Calculated properties

formula  space group  case  method  remark  result
AsSe<sub>3</sub>Tl<sub>3</sub>  R3m, rhombohedral  +1% equibiaxial strain in (10-10)  WC  -  hole effective mass m<sub>h</sub>* harmonically averaged over directions 0.419 mₑ; E(ε) − E(0) 0.662 meV per atom; average in-plane stress (σ<sub>xx</sub> + σ<sub>yy</sub>)/2 (tensile > 0) 0.350 GPa
MnS<sub>2</sub>Zn  Cm, monoclinic  -  mBJ  doubtful  hole effective mass m<sub>h</sub>* harmonically averaged over directions 1.225 mₑ
alpha-H<sub>2</sub>Mg  P4<sub>2</sub>/mnm, tetragonal  under an applied pressure of 4 GPa  PW91  -  hole effective mass m<sub>h</sub>* harmonically averaged over directions 0.980 mₑ
cubic MoF6  Im-3m  -  rev-vdW-DF2  doubtful  hole effective mass m<sub>h</sub>* harmonically averaged over directions 8.580 mₑ